[PBEsol] ordered In₀.₅Sc₀.₅N (R3m): frequency of the lowest Γ-point optical mode (negative values denote imaginary frequencies) = 106.1 1/cm, mean high-frequency relative permittivity = 7.082, isotropically averaged refractive index n(λ → ∞) = 2.661
[LDA] YP6 (Pm-3m): frequency of the lowest Γ-point optical mode (negative values denote imaginary frequencies) = -179.9 1/cm